HSE06 hybrid DFT gives Bi$_2$La$_4$AsN$_2$ (space group C2/m, No. 12) a calculated energy gap of 0.00 eV. r2SCAN meta-GGA gives Mn$_2$Cr$_2$VTa$_7$ (space group I4mm, No. 107) an electronic DOS in a window of about ±0.4 eV centered on the Fermi energy of 0.752 states/eV per atom and a mixing energy relative to V$_4$CrMn and Ta$_4$CrMn in the P4/mmm structure of 26.55 meV per atom.